Calculated properties

Within r2SCAN+rVV10, Al₃Ga₃S₃SeTe₂ [P31m, trigonal] is found to have an E_mix (ref. GaAlTeS and GaAlSeS, both P3m1) of -1.694 meV per atom.